{"formula": "BiTlS2", "sg": "No. 166", "case": "temperature: 600, bands: hse06, carriers: electrons, doping: 19", "xc": "AMSET without the carriers' screening of phonons (r²SCAN's bands fitted to HSE06's, with spin-orbit coupling)", "electron mobility at 600 K (AMSET) [cm²/(V s)]": 85, "AMSET electron mobility along the second-best axis at 600 K [cm²/(V s)]": 99, "ratio of POP to total scattering rate for electrons in the pristine crystal at T = 600 K [%]": 98, "inverse electron lifetime due to polar phonons in the impurity-free crystal at 600 K [per ps]": 115.7, "electron mobility at n = 10¹⁹ cm⁻³ and 600 K (AMSET) [cm²/(V s)]": 67, "electron conductivity σ_n at 600 K (10¹⁹ electrons/cm³, AMSET) [S/cm]": 107}